DFT results

regular Si–Si bond near the Si(001)/Si₄O₅N₂ interface, 0.1 Å into the amorphous Si4O5N2 from interface 2, total charge 0, reaction: among the atoms of Si-Si + H2O, a step that breaks Si-Si and O-H and forms Si-H, Si-O and Si-H; RPBE (remark: one path at one site in one model; a more direct path may be much lower; not checked against measurements); forward barrier 1.88 eV; reverse barrier 0.59 eV
SiO₂ on Si(001), Si dangling bond (backed by three Si, a model of the Pb1 centre) near the interface, 0.6 Å into the Si from interface 2, total charge 0, reaction: Si-H + H′2 → Si-H′ + HH′; DFT-r2SCAN (remark: one path at one site in one model; the same calculation in HSE06 missed its lab check); forward barrier 2.51 eV; reverse barrier 2.70 eV; reaction energy (final less initial state) -0.19 eV
Si dangling-bond defect of the Si_2O≡Si type near the interface of HfO₂ on Si(001), 0.6 Å into the Si from interface 2, the lower (001) face of Si against HfO2, total charge 0, reaction: Si-H → H in one of that atom's back bonds; HISS (remark: one path at one site in one model; the same calculation in HSE06 missed its lab check); forward barrier 2.29 eV; reverse barrier 0.18 eV; reaction energy (final less initial state) 2.11 eV
undercoordinated C atom substituting for Si in the topmost layer and bonded only to three C near the boundary between SiO₂ and the polar faces of 4H-SiC (model 4), 0.9 Å into the 4H-SiC from interface 1, the Si face, (0001), of 4H-SiC against SiO2, total charge -1, reaction: C-H + H in a bond of the channel → bare C + H2; DFT-r2SCAN (remark: one path at one site in one model; the bonds that change differ from those named; the same calculation in HSE06 missed its lab check); forward barrier 1.65 eV; reverse barrier 0.50 eV; reaction energy (final less initial state) 1.15 eV